DFT results

compound & space group & case & method & remark & result & measured \\
\hline
In$_3$Al$_2$PSb$_4$ & R3m, rhombohedral & - & PBE & doubtful: the result may have an error that comes from the set-up or the analysis & average Al-site bond length (first coordination sphere) 2.648 Å & - \\
Sr2Pd2In & C2/c & +1.6% uniaxial strain along [001], other dimensions held & PBEsol & - & calculated bandgap energy 0.0 eV & - \\
Pd & Fm-3m & - & PBEsol & - & bulk modulus B$_0$ 204 GPa & bulk modulus = 180.8 GPa (fcc) \\
Mn3FeNi4 & Cmmm & - & PBE & - & volume per atom 12 Å3/atom & - \\
BaCaHfZrO6 & Pmmm & - & GW (G0W0 from PBE) & - & calculated bandgap energy 5.1 eV & - \\
LiCaNi2Ga2 & Cmcm & - & PBE & - & largest local spin magnetic moment μ$_{spin}$ 0.000 μ_B & - \\
CrTeO6 & Pmn21 & - & LAK & - & electronic density of states near the Fermi level (within about 0.4 eV) 0.399 states/eV per atom & - \\
AlCNi$_3$ & Pm$\bar{3}$m, cubic & -2.25% biaxial strain in the (001) plane & MACE-MPA-0 (machine-learned potential) & - & volume per atom 10 Å3/atom & - \\